DFT results

r²SCAN run on Zr2Ga (P-62m, No. 189) finished: plasma energy = 1.72 eV, r.m.s. Fermi speed = 1.89 ×10⁵ m/s, ρλ = 34.6 ×10⁻¹⁶ Ω m², lowest free-carrier plasma energy = 1.33 eV, largest intraband plasma frequency = 2.30 eV, ρλ product along the best axis = 22.3 ×10⁻¹⁶ Ω m²
r²SCAN run on Ni14PtZn (Amm2, No. 38) finished: plasma energy = 5.14 eV, r.m.s. Fermi speed = 3.22 ×10⁵ m/s, ρλ = 8.28 ×10⁻¹⁶ Ω m², lowest free-carrier plasma energy = 4.91 eV, largest intraband plasma frequency = 5.31 eV, ρλ product along the best axis = 8.01 ×10⁻¹⁶ Ω m²
r²SCAN run on ZrOsGe (P-62m) finished: plasma energy = 4.04 eV, r.m.s. Fermi speed = 4.76 ×10⁵ m/s, ρλ = 15.9 ×10⁻¹⁶ Ω m², lowest free-carrier plasma energy = 2.32 eV, largest intraband plasma frequency = 6.19 eV, ρλ product along the best axis = 7.57 ×10⁻¹⁶ Ω m²
r²SCAN run on K2UZrS4 (P2/m, No. 10) finished: plasma energy = 1.83 eV, r.m.s. Fermi speed = 2.63 ×10⁵ m/s, ρλ = 41.4 ×10⁻¹⁶ Ω m², lowest free-carrier plasma energy = 1.04 eV, largest intraband plasma frequency = 2.67 eV, ρλ product along the best axis = 20.0 ×10⁻¹⁶ Ω m²
r²SCAN run on Ba4Cu3Al (Pmm2, No. 25) finished: plasma energy = 2.38 eV, r.m.s. Fermi speed = 2.76 ×10⁵ m/s, ρλ = 26.2 ×10⁻¹⁶ Ω m², lowest free-carrier plasma energy = 1.81 eV, largest intraband plasma frequency = 2.78 eV, ρλ product along the best axis = 20.0 ×10⁻¹⁶ Ω m²
r²SCAN run on Zr6CN5 (C2/m, No. 12) finished: plasma energy = 6.17 eV, r.m.s. Fermi speed = 8.01 ×10⁵ m/s, ρλ = 10.9 ×10⁻¹⁶ Ω m², lowest free-carrier plasma energy = 5.62 eV, largest intraband plasma frequency = 6.60 eV, ρλ product along the best axis = 9.73 ×10⁻¹⁶ Ω m²
r²SCAN run on Y2MgAg6 (C2/m) finished: plasma energy = 4.12 eV, r.m.s. Fermi speed = 5.23 ×10⁵ m/s, ρλ = 16.6 ×10⁻¹⁶ Ω m², lowest free-carrier plasma energy = 3.90 eV, largest intraband plasma frequency = 4.35 eV, ρλ product along the best axis = 14.9 ×10⁻¹⁶ Ω m²
r²SCAN run on Ti6IrGe2 (P-62m, No. 189) finished: plasma energy = 2.36 eV, r.m.s. Fermi speed = 2.54 ×10⁵ m/s, ρλ = 25.1 ×10⁻¹⁶ Ω m², lowest free-carrier plasma energy = 1.80 eV, largest intraband plasma frequency = 3.20 eV, ρλ product along the best axis = 16.1 ×10⁻¹⁶ Ω m²
r²SCAN run on ScNi2Cu (P4/mmm) finished: plasma energy = 2.81 eV, r.m.s. Fermi speed = 3.44 ×10⁵ m/s, ρλ = 32.1 ×10⁻¹⁶ Ω m², lowest free-carrier plasma energy = 2.75 eV, largest intraband plasma frequency = 2.84 eV, ρλ product along the best axis = 27.0 ×10⁻¹⁶ Ω m²
r²SCAN run on HfPdAs (P-62m, No. 189) finished: plasma energy = 2.72 eV, r.m.s. Fermi speed = 3.05 ×10⁵ m/s, ρλ = 22.1 ×10⁻¹⁶ Ω m², lowest free-carrier plasma energy = 2.46 eV, largest intraband plasma frequency = 3.18 eV, ρλ product along the best axis = 18.5 ×10⁻¹⁶ Ω m²
r²SCAN run on Y2CoB10 (Pbam, No. 55) finished: plasma energy = 3.25 eV, r.m.s. Fermi speed = 4.72 ×10⁵ m/s, ρλ = 23.2 ×10⁻¹⁶ Ω m², lowest free-carrier plasma energy = 2.68 eV, largest intraband plasma frequency = 4.03 eV, ρλ product along the best axis = 16.4 ×10⁻¹⁶ Ω m²
r²SCAN run on Mg5HfIn6 (Immm, No. 71) finished: plasma energy = 5.26 eV, r.m.s. Fermi speed = 7.64 ×10⁵ m/s, ρλ = 14.5 ×10⁻¹⁶ Ω m², lowest free-carrier plasma energy = 4.81 eV, largest intraband plasma frequency = 5.55 eV, ρλ product along the best axis = 13.1 ×10⁻¹⁶ Ω m²
r²SCAN run on Na3MnCr2Se6 (C2/m, No. 12) finished: plasma energy = 0.86 eV, r.m.s. Fermi speed = 1.53 ×10⁵ m/s, ρλ = 112 ×10⁻¹⁶ Ω m², lowest free-carrier plasma energy = 0.64 eV, largest intraband plasma frequency = 1.01 eV, ρλ product along the best axis = 85.2 ×10⁻¹⁶ Ω m²
r²SCAN run on Ag8Au2Ga (C2/m, No. 12) finished: plasma energy = 7.11 eV, r.m.s. Fermi speed = 11.1 ×10⁵ m/s, ρλ = 11.3 ×10⁻¹⁶ Ω m², lowest free-carrier plasma energy = 6.76 eV, largest intraband plasma frequency = 7.31 eV, ρλ product along the best axis = 10.7 ×10⁻¹⁶ Ω m²
r²SCAN run on AgAuNb2S4 (P-3m1) finished: plasma energy = 0.66 eV, r.m.s. Fermi speed = 2.27 ×10⁵ m/s, ρλ = 282 ×10⁻¹⁶ Ω m², lowest free-carrier plasma energy = 0.63 eV, largest intraband plasma frequency = 0.68 eV, ρλ product along the best axis = 249 ×10⁻¹⁶ Ω m²
r²SCAN run on PtInGa2 (Cmcm, No. 63) finished: plasma energy = 5.49 eV, r.m.s. Fermi speed = 9.20 ×10⁵ m/s, ρλ = 15.8 ×10⁻¹⁶ Ω m², lowest free-carrier plasma energy = 4.87 eV, largest intraband plasma frequency = 6.14 eV, ρλ product along the best axis = 12.9 ×10⁻¹⁶ Ω m²
r²SCAN run on Sc5RhZn4 (P4/mmm, No. 123) finished: plasma energy = 4.54 eV, r.m.s. Fermi speed = 4.56 ×10⁵ m/s, ρλ = 11.6 ×10⁻¹⁶ Ω m², lowest free-carrier plasma energy = 4.18 eV, largest intraband plasma frequency = 4.71 eV, ρλ product along the best axis = 11.0 ×10⁻¹⁶ Ω m²
r2SCAN+rVV10 run on As8Te3 (R-3m) finished: plasma energy = 1.47 eV, r.m.s. Fermi speed = 5.43 ×10⁵ m/s, ρλ = 131 ×10⁻¹⁶ Ω m², lowest free-carrier plasma energy = 1.26 eV, largest intraband plasma frequency = 1.56 eV, ρλ product along the best axis = 119 ×10⁻¹⁶ Ω m²
r²SCAN run on Au4In (Imma, No. 74) finished: plasma energy = 6.77 eV, r.m.s. Fermi speed = 11.1 ×10⁵ m/s, ρλ = 12.5 ×10⁻¹⁶ Ω m², lowest free-carrier plasma energy = 5.64 eV, largest intraband plasma frequency = 7.45 eV, ρλ product along the best axis = 10.5 ×10⁻¹⁶ Ω m²
r²SCAN run on Ag8Zn2Al (C2/m) finished: plasma energy = 7.75 eV, r.m.s. Fermi speed = 12.2 ×10⁵ m/s, ρλ = 10.3 ×10⁻¹⁶ Ω m², lowest free-carrier plasma energy = 7.19 eV, largest intraband plasma frequency = 8.19 eV, ρλ product along the best axis = 9.35 ×10⁻¹⁶ Ω m²
r²SCAN run on La2MgAu4Si3 (P-4m2, No. 115) finished: plasma energy = 4.26 eV, r.m.s. Fermi speed = 6.36 ×10⁵ m/s, ρλ = 18.4 ×10⁻¹⁶ Ω m², lowest free-carrier plasma energy = 3.94 eV, largest intraband plasma frequency = 4.41 eV, ρλ product along the best axis = 16.4 ×10⁻¹⁶ Ω m²
r²SCAN run on CoZn2Si (P63/mmc) finished: plasma energy = 5.17 eV, r.m.s. Fermi speed = 7.60 ×10⁵ m/s, ρλ = 14.7 ×10⁻¹⁶ Ω m², lowest free-carrier plasma energy = 2.42 eV, largest intraband plasma frequency = 6.09 eV, ρλ product along the best axis = 10.8 ×10⁻¹⁶ Ω m²
r²SCAN run on 3C-barium ruthenium trioxide finished: plasma energy = 4.20 eV, r.m.s. Fermi speed = 5.96 ×10⁵ m/s, ρλ = 16.8 ×10⁻¹⁶ Ω m², charge-current spin polarization Pj = -43 %
r²SCAN run on BaPdZn (P63/mmc) finished: plasma energy = 4.15 eV, r.m.s. Fermi speed = 6.63 ×10⁵ m/s, ρλ = 20.0 ×10⁻¹⁶ Ω m², lowest free-carrier plasma energy = 3.42 eV, largest intraband plasma frequency = 4.47 eV, ρλ product along the best axis = 17.8 ×10⁻¹⁶ Ω m²
r²SCAN run on TiV14Cr (Cmmm, No. 65) finished: plasma energy = 4.77 eV, r.m.s. Fermi speed = 2.91 ×10⁵ m/s, ρλ = 7.04 ×10⁻¹⁶ Ω m², lowest free-carrier plasma energy = 3.83 eV, largest intraband plasma frequency = 5.94 eV, ρλ product along the best axis = 4.47 ×10⁻¹⁶ Ω m²
r²SCAN run on Au5Zn6 (Immm, No. 71) finished: plasma energy = 7.12 eV, r.m.s. Fermi speed = 11.1 ×10⁵ m/s, ρλ = 11.1 ×10⁻¹⁶ Ω m², lowest free-carrier plasma energy = 6.82 eV, largest intraband plasma frequency = 7.29 eV, ρλ product along the best axis = 10.6 ×10⁻¹⁶ Ω m²
r2SCAN+rVV10 run on Ba3Pt2As4 (C2/m, No. 12) finished: plasma energy = 2.25 eV, r.m.s. Fermi speed = 3.63 ×10⁵ m/s, ρλ = 39.5 ×10⁻¹⁶ Ω m², lowest free-carrier plasma energy = 1.25 eV, largest intraband plasma frequency = 2.90 eV, ρλ product along the best axis = 26.0 ×10⁻¹⁶ Ω m²
r²SCAN run on ScPdGe (P-6m2, No. 187) finished: plasma energy = 4.74 eV, r.m.s. Fermi speed = 5.70 ×10⁵ m/s, ρλ = 13.7 ×10⁻¹⁶ Ω m², lowest free-carrier plasma energy = 3.73 eV, largest intraband plasma frequency = 6.29 eV, ρλ product along the best axis = 7.33 ×10⁻¹⁶ Ω m²
r²SCAN run on TiPd3Sn (Cmcm) finished: plasma energy = 3.73 eV, r.m.s. Fermi speed = 4.66 ×10⁵ m/s, ρλ = 17.2 ×10⁻¹⁶ Ω m², lowest free-carrier plasma energy = 1.68 eV, largest intraband plasma frequency = 4.42 eV, ρλ product along the best axis = 12.3 ×10⁻¹⁶ Ω m²
r²SCAN run on Sr2CuRhO6 (I4/m) finished: plasma energy = 2.01 eV, r.m.s. Fermi speed = 3.02 ×10⁵ m/s, ρλ = 42.7 ×10⁻¹⁶ Ω m², lowest free-carrier plasma energy = 1.72 eV, largest intraband plasma frequency = 2.49 eV, ρλ product along the best axis = 33.0 ×10⁻¹⁶ Ω m²
r²SCAN run on Ba2Mg2Ag (C2/c, No. 15) finished: plasma energy = 2.16 eV, r.m.s. Fermi speed = 2.61 ×10⁵ m/s, ρλ = 30.8 ×10⁻¹⁶ Ω m², lowest free-carrier plasma energy = 1.81 eV, largest intraband plasma frequency = 2.64 eV, ρλ product along the best axis = 22.8 ×10⁻¹⁶ Ω m²
r²SCAN run on Sc3Hf2N4 (C2/m, No. 12) finished: plasma energy = 2.94 eV, r.m.s. Fermi speed = 3.63 ×10⁵ m/s, ρλ = 22.7 ×10⁻¹⁶ Ω m², lowest free-carrier plasma energy = 2.60 eV, largest intraband plasma frequency = 3.20 eV, ρλ product along the best axis = 18.5 ×10⁻¹⁶ Ω m²